Q: What does r2SCAN+rVV10 give for butanethiol adsorbed on β-Si3N4(0001) with 6.0 OH and 6.0 NH per nm² (1.50 nm² cell) (remark: not checked against measurements; the slab has a lower form)?
A: The adsorption energy of the intact molecule, negative when bound is -0.62 eV.

Q: What does rev-vdW-DF2//r2SCAN+rVV10 give for MoO2Cl2 adsorbed on a full inhibitor layer of acetylacetone (enol) (bound by Hacac → C5H7O2* + H*; 0.7 per nm²) on amorphous SiO2 with 4.1 OH per nm² (1.45 nm² cell) (remark: not checked against measurements; one patch of a glass that a learned potential made; the slab has a lower form)?
A: The adsorption energy of the intact molecule, negative when bound is -0.81 eV.

Q: What does optB88-vdW//r2SCAN+rVV10 give for bis(cyclopentadienyl)ruthenium adsorbed on a full inhibitor layer of butanethiol (bound by BuSH → C4H9S* + ½ H2; 6.1 per nm²), less one molecule per cell, on clean Cu(111) (1.48 nm² supercell) (remark: not checked against measurements)?
A: The adsorption energy of the intact molecule, negative when bound is -0.47 eV.

Task: estimate the r2SCAN+rVV10 result for bis(ethylcyclopentadienyl)ruthenium adsorbed on a full inhibitor layer of acetic acid (bound by AcOH → C2H3O2* + ½ H2; 6.8 per nm²), less one molecule per cell, on clean Co(0001) (1.47 nm² supercell) (remark: not checked against measurements).
Answer: adsorption energy of the intact molecule, negative when bound -0.38 eV

Task: estimate the rev-vdW-DF2//r2SCAN+rVV10 result for MoCl5 adsorbed on a full inhibitor layer of CF3COOH (bound by CF3COOH → C2OF3* + O* + ½ H2; 3.9 per nm²), less one molecule per cell, on clean Mo(110) (1.54 nm² supercell) (remark: not checked against measurements; the inhibitors move aside, over an unknown barrier).
Answer: adsorption energy of the intact molecule, negative when bound -1.78 eV

Task: estimate the optB88-vdW//r2SCAN+rVV10 result for (1,3-cyclohexadiene)(p-cymene)ruthenium adsorbed on bare W(110) (1.13 nm² cell) (remark: not checked against measurements; crowded by its periodic images; the adsorbed molecule has a nearly broken bond).
Answer: adsorption energy of the intact molecule, negative when bound -3.77 eV

Task: estimate the r2SCAN+rVV10 result for tricarbonyl(trimethylenemethane)ruthenium adsorbed on hydroxylated m-ZrO₂(-111) with 4.5 bridging OH/nm² (1.33 nm² supercell) (remark: not checked against measurements).
Answer: adsorption energy of the intact molecule, negative when bound -0.78 eV

Q: What does optB88-vdW//r2SCAN+rVV10 give for HfCl4 adsorbed on a full inhibitor layer of butanethiol (bound by BuSH + OH* → C4H9S* + H2O; 2.7 per nm²) on amorphous TiO₂ surface with an OH density of 4.1 nm⁻² (1.46 nm² supercell) (remark: not checked against measurements; one patch of a glass that a learned potential made)?
A: The adsorption energy of the intact molecule, negative when bound is -1.89 eV.

Task: estimate the HSE06-D3(BJ)//r2SCAN+rVV10 result for dichlorobis(cyclopentadienyl)hafnium adsorbed on a full inhibitor layer of (dimethylamino)trimethylsilane (bound by SiMe3(NMe2) + H* → SiC3H9* + C2H7N; 2.5 per nm²), less one molecule per cell, on amorphous HfO₂ surface with an OH density of 6.7 nm⁻² (1.19 nm² supercell) (remark: not checked against measurements; one patch of a glass that a learned potential made).
Answer: adsorption energy of the intact molecule, negative when bound -1.33 eV

Q: What does rev-vdW-DF2//r2SCAN+rVV10 give for tetrakis(dimethylamido)hafnium adsorbed on a full inhibitor layer of butylphosphonic acid (bound by BuPO3H2 + OH* → PC4H10O3* + H2O; 5.6 per nm²), less one molecule per cell, on OH-covered Cu₂O(100) (5.6 bridging OH per nm²), a model for native Cu oxide (1.43 nm² supercell) (remark: not checked against measurements; the reference layer relaxed to a lower form)?
A: The adsorption energy of the intact molecule, negative when bound is -0.63 eV.

Q: What does optB88-vdW//r2SCAN+rVV10 give for HfCl4 adsorbed on bare (100) face of TiN (1.16 nm² supercell) (remark: not checked against measurements)?
A: The adsorption energy of the intact molecule, negative when bound is -3.35 eV.

Task: estimate the HSE06-D3(BJ)//r2SCAN+rVV10 result for tetrakis(dimethylamido)molybdenum adsorbed on a full inhibitor layer of aniline (bound by aniline + OH* → C6H6N* + H2O; 4.5 per nm²) on amorphous Al₂O₃ surface with an OH density of 7.2 nm⁻² (1.11 nm² supercell) (remark: not checked against measurements; one patch of a glass that a learned potential made; the slab has a lower form).
Answer: adsorption energy of the intact molecule, negative when bound -0.71 eV

Task: estimate the r2SCAN+rVV10 result for (1-ethyl-1,4-cyclohexadiene)(ethylbenzene)ruthenium adsorbed on a full inhibitor layer of pyridine (bound by pyridine → pyridine*; 2.5 per nm²) on clean Ru(0001) (1.57 nm² supercell) (remark: not checked against measurements).
Answer: adsorption energy of the intact molecule, negative when bound -1.05 eV